Computed values

When a substitutional Ga impurity at the Co site (Ga_Co) (next to 12 Co) in Co7Al [Fm-3m] (1 of 28 replaced) is calculated with PET-OMat-S (machine-learned potential), the substitution energy is -0.57 eV.
When Cd substituting for Si in beta-Si3N4 [P63/m] (1 in 18) is calculated with HSE06 hybrid DFT (remark: doubtful: it includes the strain energy of another functional's geometry), the substitution energy is 9.36 eV.
When a substitutional Pd impurity at the Ag site (Pd_Ag) (next to 10 Ag and 2 As) in Ag8As [I4/mmm] (1 of 24 replaced) is calculated with SevenNet-l3i5 (machine-learned potential), the substitution energy is -0.48 eV.
We ran r2SCAN+SOC on a substitutional Sn impurity at the Ga site (Sn_Ga) in GaB4P5 [R3m] (1 of 4 replaced) (remark: doubtful: it includes the strain energy of another functional's geometry) and found that its substitution energy is 2.77 eV.
When a substitutional Bi impurity at the Hf site (Bi_Hf) in HfZr4N4 [I4/m] (1 of 4 replaced) is calculated with PET-OMAD-S (machine-learned potential), the substitution energy is 4.76 eV.
We ran SevenNet-0 (machine-learned potential) on a substitutional P impurity at the N site (P_N) in Ga7N3As4 [R3] (1 of 6 replaced) and found that its substitution energy is -0.75 eV.
When a substitutional Hf impurity at the Ca site (Hf_Ca) in Ca2GdO3 [C2/m] (1 of 8 replaced) is calculated with PET-OMat-S (machine-learned potential), the substitution energy is 1.57 eV.
We ran optB88-vdW on a substitutional Bi impurity at the Ca site (Bi_Ca) in ilmenite-type CaSnO3 (1 of 8 replaced) (remark: doubtful: it includes the strain energy of another functional's geometry) and found that its substitution energy is 6.16 eV.
We ran rev-vdW-DF2 on a substitutional Ga impurity at the Ge site (Ga_Ge) in Sr2Pt3Al4Ge [P-4m2] (1 of 4 replaced) (remark: doubtful: it includes the strain energy of another functional's geometry) and found that its substitution energy is -0.13 eV.
When a substitutional W impurity at the Al site (W_Al) in Heusler TaCo2Al (1 of 8 replaced) is calculated with DFT (PBEsol), the substitution energy is 2.49 eV.
We ran DFT-LDA on a substitutional In impurity at the Ge site (In_Ge) in Sc4Ge2O [I4/mmm] (1 of 10 replaced) (remark: doubtful: it includes the strain energy of another functional's geometry) and found that its substitution energy is 1.02 eV.
We ran OFR2 on Zr substituting for Ta in Ti3TaRu2 [P4/mmm] (1 in 4) (remark: doubtful: it includes the strain energy of another functional's geometry) and found that its substitution energy is 0.14 eV.
When a substitutional Ge impurity at the In site (Ge_In) (8-fold site) in Sr3Mg2In9 [C2/m] (1 of 18 replaced) is calculated with rev-vdW-DF2 (remark: doubtful: it includes the strain energy of another functional's geometry), the substitution energy is 0.21 eV.
We ran r2SCAN meta-GGA on a substitutional Sn impurity at the Ge site (Sn_Ge) in Ge2N2O [Cm] (1 of 12 replaced) and found that its substitution energy is 1.18 eV.
When Hf substituting for Sn in LiNbO3-type ZnSnO3 [R3c] (1 in 8) is calculated with r2SCAN meta-GGA (remark: doubtful), the substitution energy is -5.60 eV.
When a substitutional Cr impurity at the P site (Cr_P) in Ag3PSe4 [Pmn2_1] (1 of 4 replaced) is calculated with HSE06 hybrid DFT (remark: doubtful: it includes the strain energy of another functional's geometry), the substitution energy is 0.48 eV.
We ran r2SCAN+SOC on I substituting for Te in HfTiSe3Te [P3m1] (1 in 4) (remark: doubtful: it includes the strain energy of another functional's geometry) and found that its substitution energy is -0.15 eV.
We ran r2SCAN+rVV10+SOC on a substitutional Pt impurity at the Ag site (Pt_Ag) in TiMo5IrAg [Pmm2] (1 of 4 replaced) and found that its substitution energy is -2.27 eV.
We ran HSE06 hybrid DFT on a substitutional Ag impurity at the Pd site (Ag_Pd) in K2PdF6 [P-3m1] (1 of 6 replaced) (remark: doubtful: it includes the strain energy of another functional's geometry) and found that its substitution energy is 3.81 eV.
When a substitutional Pt impurity at the Ir site (Pt_Ir) in TiFeIrGa [F-43m] (1 of 8 replaced) is calculated with r2SCAN meta-GGA (remark: doubtful), the substitution energy is 0.38 eV.
We ran PET-OMat-S (machine-learned potential) on a substitutional Hf impurity at the Ti site (Hf_Ti) in Ti6Al2N [Fm-3m] (1 of 24 replaced) and found that its substitution energy is 0.27 eV.
We ran SevenNet-l3i5 (machine-learned potential) on Ag substituting for Rh (14-fold site) in Y2Rh5As2 [P4/mmm] (1 in 20) and found that its substitution energy is 0.37 eV.
When Al substituting for Ge in Ag2In2GeSe6 [Cc] (1 in 4) is calculated with r2SCAN meta-GGA, the substitution energy is -0.87 eV.
When a substitutional Zn impurity at the Mg site (Zn_Mg) in MgNbGa2 [P4/mmm] (1 of 8 replaced) is calculated with HSE06 hybrid DFT, the substitution energy is -0.08 eV.